DFT results

We ran SevenNet-l3i5 (machine-learned potential) on a neutral O interstitial in Y2ZrN3 (space group I4/mmm) (30-atom cell, from the pure elements) and found that its ΔEf is -1.97 eV.

When ZrFeRhGa (space group No. 216) is calculated with PBEsol, the second-order elastic constant C44 is 94.01 GPa, the νH is 0.302, the polycrystalline P-wave velocity is 5.865 km s⁻¹, the S-wave velocity of the polycrystalline material is 3.125 km s⁻¹ and the Debye temperature from elastic constants is 428.4 K.

We ran rVV10 on Cu2MoBr6 (space group R-3) (remark: without LO-TO splitting) and found that its highest optical phonon frequency at Γ is 214 cm-1.

We ran PET-OMat-S (machine-learned potential) on YNi₄Sb₂ (space group No. 136) and found that its ΔEf is -0.41 eV atom⁻¹.

We ran HSE06 on the neutral Lu vacancy in LuH₂O₂Cl (space group No. 11) (24-atom simulation cell, with respect to the elemental phases) and found that its ΔEf is 14.52 eV.

We ran MACE-MPA-0 (machine-learned potential) on the (1 1 1) surface of Ba₂IrO₆ (space group No. 225) (14.0 Å slab) and found that its surface energy γ is 0.25 J m⁻².

When Zr substituting for Nb in YNbO4 (space group P2/c) (1 in 4) is calculated with r2SCAN, the unit-cell parameter a is 5.150 Å, the unit-cell edge length b is 5.417 Å, the c lattice constant is 5.317 Å, the average distance from the impurity site to the 4 nearest atoms is 2.023 Å and the relative variation of the volume per atom is 0.806 %.

We ran PBEsol on the (010) surface of PtNi2Ag3O6 (space group C2/m) (13.5 Å film) and found that its near-Fermi-level density of states (DOS, window half-width ≈ 0.2 eV) is 0.382 states/eV per atom, its spin polarisation in the vicinity of the Fermi level is 82.56 % and its maximum site-projected spin moment is 1.253 μB.

When the (001) surface of MnIr4 (space group I4/m) (5.7 Å film) is calculated with HSEsol (remark: not the ground state; doubtful: it includes the strain energy of another functional's geometry), the surface energy γ is 3.23 J m⁻².

When Mg₄Pd₂GaAl (space group No. 187) is calculated with r2SCAN, the ΔEf is -0.51 eV atom⁻¹.

We ran r2SCAN on PdAuAgIn (space group No. 119) and found that its ΔEf is -0.29 eV atom⁻¹.

We ran WC on the (100) surface of CdSn2Te3 (space group I4/mmm) (4.4 Å film) (remark: doubtful: it includes the strain energy of another functional's geometry) and found that its surface energy γ is 0.28 J m⁻².

We ran PBEsol on the (1 0 0) surface of In₃Ga₂PSb₄ (space group No. 44) (6.6 Å slab) and found that its work function is 4.62 eV.

We ran r2SCAN on the (10-10) surface of AuBi (space group P63/mmc) (15.9 Å film) and found that its near-Fermi-level density of states (DOS, window half-width ≈ 0.2 eV) is 0.384 states/eV per atom.

We ran PBEsol on the (1 0 0) surface of Pd₇Ni₅ (space group No. 12) (16.3 Å slab) and found that its magnetization M is 0.50 μB/atom.

When the (1 1 0) surface of Ti₃FeN (space group No. 63) (8.6 Å slab) is calculated with optPBE-vdW (remark: doubtful: it includes the strain energy of another functional's geometry), the surface energy γ is 2.40 J m⁻².

We ran HSE06 on Ag-site Ru in AgInSe₂ (space group No. 166) (1/13 substitution) (remark: doubtful: it includes the strain energy of another functional's geometry) and found that its ΔE_sub is 0.11 eV.

We ran PBEsol on PuTe₂ (space group No. 129) and found that its unit-cell parameter a is 4.364 Å, its c lattice constant is 8.720 Å, its crystallographic density Dx is 9.986 g/cm^3, its avg. NN distance rNN is 3.141 Å and its minimum atomic pair distance r_min is 3.086 Å.

We ran PBEsol on Sr-site Ca (18-fold site) in Sr₃Ag₉In₂ (space group No. 12) (1/6 substitution) and found that its ΔE_sub is 0.25 eV.

When Te-site I (site 5 of 5) in Be₃Zn₃SeTe₅ (space group No. 156) (1/15 substitution) is calculated with BEEF-vdW, the ΔE_sub is 1.25 eV.

We ran rSCAN on the (0 0 1) surface of YAgSe₂ (space group No. 113) (8.6 Å slab) (remark: doubtful: it includes the strain energy of another functional's geometry) and found that its surface energy γ is 0.47 J m⁻².

When the (100) surface of HfMn4As2 (space group P42/mnm) (10.4 Å film) is calculated with r2SCAN, the near-Fermi-level density of states (DOS, window half-width ≈ 0.2 eV) is 0.803 states/eV per atom, the spin polarisation in the vicinity of the Fermi level is 0.31 % and the maximum site-projected spin moment is 3.710 μB.

When the (1 0 0) surface of GeSiCSn (space group No. 25) (16.2 Å slab) is calculated with LDA, the calculated band gap Eg is 0.00 eV.

When the (1 1 0) surface of ReGaSi (space group No. 129) (11.2 Å slab) is calculated with vdW-DF-C09 (remark: doubtful: it includes the strain energy of another functional's geometry), the surface energy γ is 2.47 J m⁻².

When Ga-site Ge (site 1 of 2) in Ga₂PbBr₆ (space group No. 146) (1/8 substitution) is calculated with DD-r²SCANH, the calculated highest occupied to lowest unoccupied eigenvalue gap is 2.438 eV, the total spin moment ms of the cell is 1 μB and the maximum site-projected spin moment is 0.270 μB.

When a 2D form of Ga₂TeSe (space group No. 12) (thickness of 3 layers) is calculated with PBEsol+D3(BJ), the harmonic average of the effective mass of holes over crystal directions is 1.794 mₑ.

When Zr-site Hf in Mg₂ZrRh₄Ge (space group No. 123) (1/4 substitution) is calculated with r2SCAN, the unit-cell parameter a is 4.323 Å, the c lattice constant is 6.391 Å, the average distance from the impurity site to the 14 nearest atoms is 2.889 Å and the relative variation of the volume per atom is -0.285 %.

We ran SCAN on Zn₃CdSTe₃ (space group No. 160) (remark: doubtful: it includes the strain energy of another functional's geometry) and found that its ΔEf is -0.53 eV atom⁻¹.

We ran optPBE-vdW on the (112̄0) surface of Ba₂Pd₆GeAs (space group No. 166) (13.3 Å slab) and found that its near-Fermi-level density of states (DOS, window half-width ≈ 0.2 eV) is 0.299 states/eV per atom.

When MoNi5 (space group F-43m) is calculated with HSE06, the B0 is 245 GPa.

When a sheet of AlSe (space group P63mc) (2 layers) is calculated with rev-vdW-DF2, the electron affinity (EA) is 4.12 eV.

When the (101) surface of PoGa2Se4 (space group I4/m) (9.7 Å film) is calculated with r2SCAN, the surface energy γ is 0.36 J m⁻².